First-principles data

PET-OMat-S (machine-learned potential) gives NaYCl2Br2 [R3m] a C11 of 35.58 GPa, a C12 of 27.31 GPa, a C13 of 16.63 GPa, a C33 of 27.41 GPa and a C44 of 9.14 GPa. MACE-MPA-0 (machine-learned potential) gives Co4Au5In [No. 123] a C11 of 149.8 GPa, a C12 of 101.8 GPa, a C13 of 114.1 GPa, a C33 of 132.8 GPa and a C44 of -2.18 GPa. PBEsol predicts that AgBSi4N4 [No. 215] (remark: doubtful: the cell is unstable against strain in DFT) has a C11 of 35.14 GPa, a C12 of 36.59 GPa and a C44 of -13.44 GPa. PET-MAD-S 1.6+D3(BJ) (machine-learned potential) gives CdPbF6 [R-3] (remark: doubtful: the cell is unstable against strain in DFT) a C11 of -0.86 GPa, a C12 of 158.0 GPa, a C13 of 45.23 GPa, a C33 of 113.0 GPa and a C44 of -92.30 GPa. MACE-MPA-0 (machine-learned potential) gives AgRhSe2 [No. 166] a C11 of 90.36 GPa, a C12 of 59.72 GPa, a C13 of 52.02 GPa, a C33 of 69.06 GPa and a C44 of -7.28 GPa. r2SCAN gives BaCaNH [P63mc] (remark: doubtful: the cell is unstable against strain in DFT) a C11 of 66.66 GPa, a C12 of 71.42 GPa, a C13 of 25.09 GPa, a C33 of 81.33 GPa and a C44 of 28.26 GPa. PBEsol gives NbMnPtAl [F-43m] (remark: doubtful: the cell is unstable against strain in DFT) a C11 of 163.2 GPa, a C12 of 238.9 GPa and a C44 of 73.21 GPa. MACE-MPA-0 (machine-learned potential) predicts that CeFeO3 [No. 167] has a C11 of 123.4 GPa, a C12 of 212.9 GPa, a C13 of 80.27 GPa, a C33 of 155.4 GPa and a C44 of 25.54 GPa.